First-principles data

With HSE06 without spin-orbit coupling, averaged at 300 K, over all directions, we obtain for monoclinic CdSiAsP [Cc] (carriers: holes) an average hole effective mass (HSE06, no SOC) of 0.326 m_0.